Simulation summary

1. polar orthorhombic HfO2 (Pca21, #29), Hf-site Zr, charge -1, spin 1/2, about C1 symmetry, nucleus: Zr with 7 O at 2.10 to 2.29 Å, part of the defect and with the most spin: r2SCAN on HSE06 geometries (remark: hardly checked against measurements for such a metal; the electron may be partly the host's own; the orbital term is left out, and may be large; the isotropic part lacks core polarization; in a test radical the isotropic part was over 25% off the all-electron value) axial ⁹¹Zr hyperfine coupling b (A∥ = a + 2b) -16.1 MHz
2. borosilicate glass with 4 B per 15 Si and one extra Ni atom, charge state 0, averaged over the lowest-energy site in each cell: r2SCAN+rVV10 on r2SCAN geometries (remark: not checked against measurements; the glass is a bond-switching model) solution energy (against bulk Ni) 3.21 eV, solution energy (against a free Ni atom) -1.63 eV
3. hydroxylated α-Al2O3(0001) (15.3 bridging OH/nm²), band of the bend of OH bonded to two Al (mixed with the Si-O stretch of O bonded to two Al and Si; the 2nd highest in wavenumber of 3 such; one mode per cell) at the reacting site before the step O-SiMe3* + Al2Me6 → O-Al2Me5* + SiMe4 (earlier: SiMe3(NMe2) binds at O-H and loses NMe2 as HNMe2), A_cell = 1.4 nm²: r2SCAN+rVV10 (remark: such values missed their lab check in r2SCAN+rVV10) harmonic wavenumber 905 cm-1
4. added Pd atom in a-SiN:H (H content 20 at.%), charge state +1, E_F at midgap, averaged over the lowest-energy site of each cell: r2SCAN+rVV10 on r2SCAN geometries (remark: not checked against measurements; the glass is a bond-switching model) solution energy (against bulk Pd) 2.08 eV, solution energy (against a free Pd atom) -2.36 eV
5. Mo(N(CH3)2)3 adsorbed on the Mo(321) surface carrying 7.2 preadsorbed C atoms per nm², lateral cell area: 1.67 nm²: r2SCAN+rVV10//rev-vdW-DF2 (remark: the same calculation in rev-vdW-DF2 missed its lab check on clean surfaces; the surface itself rearranges) formation energy (against Mo(s), CH4(g), NH3(g) and H2(g)) 2.80 eV, change in adsorption energy from the clean surface (positive if weaker) -0.13 eV
6. otherwise hydrogen-terminated diamond(110), reaction H(g) + CH3* → CH2* + H2(g) (abstraction by a radical) at a surface C atom, co-adsorbed H on an adjacent C, slab supercell with 1.07 nm² surface area per side: HSE06-D3(BJ)//r2SCAN+rVV10 (remark: not checked against measurements) adsorption energy before reaction (negative if bound) -0.04 eV, reaction energy (from the separated reactants to the separated products) -0.40 eV, reaction energy (from the separated reactants to the adsorbed products, before desorption) -0.47 eV, desorption energy of the gaseous product 0.07 eV
7. aqueous cleavage of the Si-B bond of SiH2(OH)-BH3⁻ (a cluster model of boron-doped silicon) by water (helped by H3PO4), 3 additional explicit water molecules, 1 M etchant, direct pathway without adduct formation: r2SCAN-D4/SMD//B3LYP-D4 (remark: this method missed its lab check) Gibbs energy of the reactant complex relative to the separated reactants (25 °C) 6.6 kJ/mol, Gibbs energy of the first transition state relative to the separated reactants (H transfer, 25 °C) 59.8 kJ/mol, Gibbs energy of the intermediate relative to the separated reactants (with the bond whole, 25 °C) 7.1 kJ/mol, Gibbs energy of the second transition state relative to the separated reactants (Si-O forms and Si-B breaks, 25 °C) 22.8 kJ/mol, Gibbs energy of the product complex relative to the separated reactants (25 °C) -72.6 kJ/mol
8. monoclinic ZrO2, pair made of O-site Cl and Zr-site Mg, charge -2, spin 1/2, on the O site with 3 Zr at a mean 2.09 Å, about C1 symmetry, nucleus: Zr with 6 O at 2.12 to 2.29 Å and 1 Cl at 2.48 Å, with the most spin: r2SCAN on HSE06 geometries (remark: hardly checked against measurements for such a metal; the orbital term is left out, and may be large; the isotropic part lacks core polarization; in a test radical the isotropic part was over 25% off the all-electron value) axial ⁹¹Zr hyperfine coupling b (A∥ = a + 2b) -8.84 MHz